Calculated properties

We ran a hydrogen-like model (on r²SCAN+rVV10's band mass) on As on Te's site in Ga2Te3 (Cc) (remark: a hydrogen-like estimate) and found that its acceptor level above the VBM is 0.03 eV and its deepest defect energy level (above the VBM or below the CBM, whichever is closer) is 0.03 eV. When the point defect Mg_In in In2S3 (indium sulfide) (I41/amd) is calculated with r²SCAN, against HSE06's band edges, the acceptor level above the VBM is 0.93 eV and the deepest defect energy level (above the VBM or below the CBM, whichever is closer) is 0.93 eV. We ran r²SCAN+rVV10, against HSE06's band edges on Te vacancy in InGa2Te3 (C2/m) and found that its acceptor level above the VBM is 1.05 eV and its deepest defect energy level (above the VBM or below the CBM, whichever is closer) is 0.57 eV. When vanadium substituting for scandium in Sc2GeSe4 (Fd-3m) is calculated with r²SCAN+rVV10, against HSE06's band edges, the acceptor level above the VBM is 0.25 eV, the deepest defect energy level (above the VBM or below the CBM, whichever is closer) is 0.25 eV, the defect luminescence band maximum is 0.90 eV and the classical capture barrier is 2.05 eV. We ran a hydrogen-like model (on r²SCAN's band mass) on Lu on Sn's site in MgBeSn2P4 (I-4) (remark: a hydrogen-like estimate) and found that its acceptor level above the VBM is 0.05 eV and its deepest defect energy level (above the VBM or below the CBM, whichever is closer) is 0.05 eV. When the point defect Mg_In in zinc-blende InP is calculated with a hydrogen-like model (on r²SCAN+rVV10's band mass) (remark: a hydrogen-like estimate), the acceptor level above the VBM is 0.04 eV and the deepest defect energy level (above the VBM or below the CBM, whichever is closer) is 0.04 eV. When the point defect Ga_Ge in Ag2ZnGeTe4 (I-4) is calculated with a hydrogen-like model (on r²SCAN+rVV10's band mass) (remark: a hydrogen-like estimate), the acceptor level above the VBM is 0.03 eV and the deepest defect energy level (above the VBM or below the CBM, whichever is closer) is 0.03 eV. We ran r²SCAN+rVV10, against HSE06's band edges on interstitial N in PrTeI (Pmmn) (remark: 4f levels left out) and found that its acceptor level above the VBM is 0.76 eV and its deepest defect energy level (above the VBM or below the CBM, whichever is closer) is 0.76 eV. When Ag on Mg's site in Mg2TeSe (R3m) is calculated with r²SCAN+rVV10, against HSE06's band edges, the acceptor level above the VBM is 1.13 eV and the deepest defect energy level (above the VBM or below the CBM, whichever is closer) is 1.13 eV. We ran a hydrogen-like model (on r²SCAN+rVV10's band mass) on Mg on In's site in Cu2InAlTe4 (I-4) (remark: a hydrogen-like estimate) and found that its acceptor level above the VBM is 0.05 eV and its deepest defect energy level (above the VBM or below the CBM, whichever is closer) is 0.05 eV. When Ti on Sn's site in Be2SnSiAs4 (I-4) is calculated with r²SCAN, against HSE06's band edges, the acceptor level above the VBM is 0.91 eV and the deepest defect energy level (above the VBM or below the CBM, whichever is closer) is 0.40 eV. When the point defect In_Ti in LN-type ZnTiO3 is calculated with r²SCAN, against HSE06's band edges, the acceptor level above the VBM is 0.47 eV and the deepest defect energy level (above the VBM or below the CBM, whichever is closer) is 0.47 eV. When Cd on Ga's site in δ-GaSe (P63mc) is calculated with a hydrogen-like model (on r²SCAN+rVV10's band mass) (remark: a hydrogen-like estimate), the acceptor level above the VBM is 0.06 eV and the deepest defect energy level (above the VBM or below the CBM, whichever is closer) is 0.06 eV. We ran r²SCAN, against HSE06's band edges on the point defect Ru_Ca in orthorhombic inverse perovskite Ca3GeO (Pnma) and found that its acceptor level above the VBM is 0.13 eV and its deepest defect energy level (above the VBM or below the CBM, whichever is closer) is 0.22 eV. We ran r²SCAN+rVV10, against HSE06's band edges on the point defect Cr_Sn in ordered CdSn0.5Si0.5As2 (I-4) and found that its acceptor level above the VBM is 0.71 eV, its deepest defect energy level (above the VBM or below the CBM, whichever is closer) is 0.21 eV, its defect luminescence band maximum is 0.59 eV and its classical capture barrier is 0.76 eV. We ran r²SCAN, against HSE06's band edges on Zn on Al's site in Al8SbAs7 (F-43m) and found that its acceptor level above the VBM is 0.43 eV and its deepest defect energy level (above the VBM or below the CBM, whichever is closer) is 0.43 eV. When the point defect Co_Si in Ag2SiSe3 (Cmc21) is calculated with r²SCAN+rVV10, against HSE06's band edges, the acceptor level above the VBM is 0.44 eV and the deepest defect energy level (above the VBM or below the CBM, whichever is closer) is 0.44 eV. We ran r²SCAN, against HSE06's band edges on Zn on Al's site in InAlP2 (P-4m2) and found that its acceptor level above the VBM is 0.10 eV and its deepest defect energy level (above the VBM or below the CBM, whichever is closer) is 0.10 eV. We ran r²SCAN, against HSE06's band edges on the point defect Al_i in ordered Sc0.25Al0.75N (Cm) and found that its acceptor level above the VBM is 4.75 eV. When the point defect Mg_Si in 8H-SiC is calculated with r²SCAN, against HSE06's band edges, the acceptor level above the VBM is 0.97 eV and the deepest defect energy level (above the VBM or below the CBM, whichever is closer) is 1.22 eV. We ran r²SCAN, against HSE06's band edges on the point defect In_Si in zinc-blende Ge0.5Si0.5 and found that its acceptor level above the VBM is 0.15 eV and its deepest defect energy level (above the VBM or below the CBM, whichever is closer) is 0.15 eV. When the point defect Zn_Sc in Sc2GeO5 (C2/c) is calculated with r²SCAN, against HSE06's band edges, the acceptor level above the VBM is 1.41 eV and the deepest defect energy level (above the VBM or below the CBM, whichever is closer) is 1.41 eV. We ran r²SCAN+rVV10, against HSE06's band edges on interstitial N in CdGa4Sb4S (R3m) and found that its acceptor level above the VBM is 0.30 eV and its deepest defect energy level (above the VBM or below the CBM, whichever is closer) is 0.30 eV. When As on Te's site in Cd7ZnTe8 (F-43m) is calculated with r²SCAN+rVV10, against HSE06's band edges, the acceptor level above the VBM is 0.15 eV, the deepest defect energy level (above the VBM or below the CBM, whichever is closer) is 0.15 eV, the defect luminescence band maximum is 1.39 eV and the classical capture barrier is 7.90 eV.